DFT results

aqueous half-reaction [VO(H2O)5]²⁺ + e⁻ ⇌ [V(OH)2(H2O)4]⁺
functional: ωB97M-V/SMD//B3LYP-D4 with no outer waters and a literature proton hydration energy
remark: this method missed its lab check; the method's mean absolute error on like measurements is 0.49 V
standard reduction potential vs SHE: 0.68 V

electrode reaction [SnF<sub>3</sub>(OH)<sub>2</sub>(H<sub>2</sub>O)]⁻ + 2 H⁺ + 2 e⁻ = [SnF<sub>3</sub>]⁻ + 3 H<sub>2</sub>O in water
functional: PBE0-D3(BJ)/SMD//B3LYP-D4 with no outer waters
remark: the same calculation in ωB97M-V/SMD missed its lab check; the method's mean absolute error on like measurements is 0.38 V
standard reduction potential vs SHE: 0.41 V